Computed values

We ran PBE on germanium(IV) selenide (GeSe2) (I-42d) ([001] axis strained uniaxially by +4.5%) and found that its ΔE vs. the undeformed cell is 2.641 meV/atom and its uniaxial tensile stress (negative in compression) is 0.633 GPa.
When epsilon-tantalum(III) nitride (P-62m) (ε_biax = +3% in the (0001) plane, all other strains zero) is calculated with PET-OMAD-S (machine-learned potential), the ΔE vs. the undeformed cell is 42.30 meV/atom and the mean biaxial stress (tension positive) is 19.03 GPa.
We ran MEAM (force field) on bcc elemental iron (Im-3m) (ε_biax = +3% in the (111) plane) and found that its ΔE vs. the undeformed cell is 22.93 meV/atom and its mean biaxial stress (tension positive) is 9.851 GPa.
We ran PBEsol on SnGe3Se4 (C2/m) (+1% biaxial strain in the (001) plane, other dimensions held) and found that its ΔE vs. the undeformed cell is 2.083 meV/atom and its mean biaxial stress (tension positive) is 1.551 GPa.